{"compound": "antipolar Pbca HfO2 (001) slab in vacuum (6 cation layers)", "system": "orientation given for a 10.0 × 5.2 × 5.0 Å bulk cell, top and bottom each with 2 × (O exchanged for 2 F) per 52 Å²", "method": "PBEsol on r2SCAN+rVV10 geometries", "remark": "not checked against measurements; the bare film is only metastable", "ΔE per O → 2 F exchange vs. the bare slab (HF in, H2O out, negative if favorable) [eV]": -2.415}
{"compound": "free-standing (101) slab of tetragonal (P42/nmc) Hf0.5Zr0.5O2 with 5 cation layers", "system": "indices in the a, b, c = 3.6, 3.6, 5.2 Å setting, Hf/Zr alternating plane by plane, after adsorption of 4 H2O per side per 45 Å² cell", "method": "LDA on r2SCAN+rVV10 geometries", "remark": "the same calculation in r2SCAN+rVV10 missed its lab check; the bare film is only metastable; it may have no barrier to the lower form; only metastable", "average adsorption energy E_ads per H2O molecule, referenced to the clean slab (negative if favourable) [eV]": -1.480}
{"compound": "free-standing wurtzite (P6_3mc) AlN(0001) slab with 6 cation layers", "system": "(2×2) surface cell, OH⁻ on the positive face and H⁺ on the negative face, 4 of each added per 33 Å²", "method": "r2SCAN+rVV10", "remark": "not checked against measurements; unsure, as the film's gap is nearly or fully closed in r2SCAN+rVV10; includes the effect of the field from its faces' net charge; the bare film is only metastable", "E_ads per charge pair put on the faces of the bare film by taking up H2O (negative if favourable) [eV]": -4.402}
{"compound": "vacuum-separated ZrO2 (001) slab containing 6 cation planes and constructed from the non-centrosymmetric orthorhombic structure (space group Pca2_1)", "system": "polar c axis, +1.5% in-plane biaxial strain, 1 OH⁻ on the P+ face and 1 H⁺ on the P− face per 27 Å²", "method": "one-shot HSE06 on r2SCAN+rVV10 orbitals and geometries", "remark": "not checked against measurements; rough, as the bare film leaves this phase", "E_ads per charge pair put on the faces of the bare film by taking up H2O (negative if favourable) [eV]": -0.450}